Computed values

crystal  case  functional  V–O bond distance to the ligand [Å]  length of the shortest V–OH₂ bond [Å]  largest V–Ow bond distance [Å]
dication [V(NO₃)(H₂O)₅]²⁺ in water  capped trigonal prismatic, triplet, ligand bound by 2 O; ligand, in any protonation state: nitrate  B3LYP-D4/C-PCM with no outer waters  2.130  2.054  2.092